formula; symmetry; case; theory; remark; result
SnZrS4; P-3m1, no. 164; neutral interstitial Zr, pure-element reservoirs, 24-atom supercell; DFT (PBEsol); doubtful: it includes the strain energy of another functional's geometry; E_f -2.4 eV
Ga2LiNaTe4; I-4, no. 82; -; DFT (PBEsol); -; cell volume per atom 32 Å3/atom
ZnLi2OSe; P4/mmm, no. 123; neutral Se antisite on the Zn site, pure-element reservoirs, 40-atom supercell; DFT (PBE); -; E_f 2.6 eV
HfMoN2; P-6m2; (11-20) surface, 3.6 Å film; DFT (PBEsol); -; "average distance from each atom to its closest neighbor 2.032 Å; height difference between the highest and lowest nuclei in the film 2.409 Å; minimum atomic pair distance r_min 2.009 Å"
Ga2BSbAs2(11-20) slab; P3m1, no. 156; 9.7 Å thick film; DFT (r2SCAN); -; electron affinity (EA) 4.2 eV
LiPd2Mn; Fm-3m, no. 225; neutral Li-site vacancy, 32 atoms per supercell; WC; -; "DOS near EF (about ±0.4 eV) 0.339 states/eV per atom; spin polarization around the Fermi energy -5.10 %; highest spin moment of any atom 3.817 μ_B"
ZnHgSeTe(11-20) slab; R3m, no. 160; 8.6 Å thick film; DFT (PBEsol); -; calculated minimum direct band gap 0.956 eV
WNbS3Te; P3m1, no. 156; substitutional Ta on the Nb site, 1 out of 4; DFT (r2SCAN); doubtful: it includes the strain energy of another functional's geometry; substitution energy 0.2 eV
ZnMgSSe(11-20) slab; P3m1, no. 156; 6.0 Å thick film; PBE0@PBE; -; calculated band-gap energy 4.4 eV
Ru3YB2; Cmmm, no. 65; substitutional Sr on the Y site, doped at 1 in 6, biaxially strained by -1.6% in the (10-10) plane; DFT (LDA); -; "cell parameter a 5.332 Å; b-axis lattice constant 9.581 Å; length of lattice vector c 2.925 Å; ⟨d⟩ from the doped site to its 20 NNs 3.106 Å; lattice volume change on a per-atom basis 0.553 %"
O1-NiO2; P-3m1; -; PBE+D2; -; formation energy from the elements -0.6 eV/atom
Ge2N2O(010) slab; Cmc21, no. 36; 5.8 Å thick film; DFT (PBE); doubtful: it includes the strain energy of another functional's geometry; surface formation energy 1.4 J/m^2